| Formula | Space group | System | Theory | Remark | Electron affinity [eV] |
|---|---|---|---|---|---|
| Ga$_{3}$P$_{2}$Sb(010) surface | No. 44 | t$_{film}$ = 12.2 Å | r2SCAN+rVV10 | - | 4.09 |
| ordered Mg$_{0.5}$Cd$_{0.25}$Zn$_{0.25}$O(110) surface | No. 99 | t$_{film}$ = 4.4 Å | DFT (PBEsol) | - | 3.56 |
| MoAsBr | - | Cl substituting for Br in a sheet, 1 in 12 | HSEsol | doubtful | 4.98 |
| ordered Na$_{0.5}$Li$_{0.5}$AlSe$_{2}$(110) surface | No. 20 | t$_{film}$ = 13.2 Å | r2SCAN+rVV10 | - | 2.81 |